DFT results

compound	symmetry	system	method	remark	result
ordered AgBiSe1.75S0.25	R3m	-	DFT (PBEsol)	-	volume 23.5 Å³/atom
NiCu5Al2	R-3m	-3% biaxial strain in the (11-20) plane	DFT (PBE)	-	density of states within about 0.2 eV of the Fermi level 0.307 states/eV per atom
ZnGeN2 (zinc germanium dinitride)	R3m	-	PET-MAD-S 1.6 (machine-learned potential)	-	shear modulus (Hill average) 88.22 GPa; Young's modulus (Hill average) 223.4 GPa; elastic constant C11 303.8 GPa; elastic constant C12 107.6 GPa; elastic constant C13 71.30 GPa; elastic constant C33 326.3 GPa
TaGeC2	P3m1	P3m1 order with 12% unlike pairs	MACE-MPA-0 (machine-learned potential)	-	energy of formation 0.17 eV/atom
MnFe2Pd3 intermetallic	P2/m	-	PET-OMat-S (machine-learned potential)	-	shear modulus (Hill average) 66.11 GPa; Young's modulus (Hill average) 170.1 GPa; Poisson's ratio (Hill average) 0.287; longitudinal speed of sound in a polycrystal 4.833 km/s; transverse speed of sound in a polycrystal 2.642 km/s; elastic Debye temperature 362.2 K
AgSbSe2 (silver antimony diselenide)	P3m1	2 GPa	AM05	-	volume 28.0 Å³/atom
EuSnN2 (europium tin nitride)	P3m1	-1% equibiaxial strain in (10-10)	DFT (PBE)	-	net moment 1.65 μB/atom
In2Al5 intermetallic	R-3m	+2.4% uniaxial deformation along [11-20], cell otherwise fixed	DFT (PBE)	-	calculated band gap 0.00 eV
ordered Na0.4Li0.6F	I4/mmm	-	PW91	doubtful	hole mass (harmonic mean over directions) 3.362 m_e
Ti2NbMoS8 (titanium niobium molybdenum sulfide)	C2/m	-0.5% equibiaxial strain in (100)	GFN1-xTB (tight binding)	-	density of states within about 0.4 eV of the Fermi level 0.924 states/eV per atom
ordered Sn1.5Ge0.5C	I-4m2	+2% strain applied along the [110] axis	PBE+D3(BJ)	-	calculated band gap 0.00 eV
InPS4	I-4	-1.5% equibiaxial strain in (100)	r2SCAN meta-GGA	-	static permittivity 8.6
InYN2 (indium yttrium nitride)	R3m	-	PET-MAD-S 1.6+D3(BJ) (machine-learned potential)	-	energy of formation -0.92 eV/atom
calcite-type zinc(II) carbonate	-	-1% equibiaxial strain in (10-10)	PET-OMat-S (machine-learned potential)	-	energy relative to the unstrained cell 1.309 meV/atom; mean in-plane stress, positive in tension -2.134 GPa
Mg2CdZnO4	P3m1	+3.6% biaxial strain in the (11-20) plane, other dimensions held	DFT (PBE)	-	energy relative to the unstrained cell 24.40 meV/atom; mean in-plane stress, positive in tension 7.826 GPa
Nb3WNi4Si4	Pm	-2.4% biaxial strain in the (001) plane, other dimensions held	DFT (PBEsol)	-	density of states within about 0.4 eV of the Fermi level 0.556 states/eV per atom; energy relative to the unstrained cell 27.65 meV/atom; mean in-plane stress, positive in tension -14.56 GPa
ScGaAl2N4	P3m1	-	DFT (PBE)	-	volume 11.9 Å³/atom
ordered Mg0.25Zn0.75Se0.5Te0.5	P3m1	+2.4% biaxial strain parallel to (0001), zero out-of-plane strain	PBE+rVV10L+U	-	calculated band gap 0.82 eV
MgVAsO6	Cm	-	DFT (PBEsol)	-	calculated smallest direct gap 2.231 eV
ordered Ta0.5Nb0.5N	P3m1	-	MACE-MPA-0 (machine-learned potential)	-	elastic constant C44 42.02 GPa; Poisson's ratio (Hill average) 0.411; longitudinal speed of sound in a polycrystal 5.375 km/s; transverse speed of sound in a polycrystal 2.088 km/s; elastic Debye temperature 301.6 K
Mg2SSe	P-4m2	-0.8% uniaxial strain along [001]	DFT-LDA	-	calculated smallest direct gap 2.797 eV
YCl (yttrium monochloride)	-	two-dimensional crystal	rSCAN	-	density of states within about 0.2 eV of the Fermi level 1.765 states/eV per atom
Pt2Mo-type Ni2V	Immm	-1.5% equibiaxial strain in (100)	r2SCAN meta-GGA	-	mean Fermi velocity 3.420 10⁵ m/s; energy relative to the unstrained cell 6.467 meV/atom; mean in-plane stress, positive in tension -5.841 GPa
AgCuHgI4 (silver copper mercury iodide)	P222	+2.4% biaxial strain parallel to (100), zero out-of-plane strain	r2SCAN+D4	-	calculated smallest direct gap 0.752 eV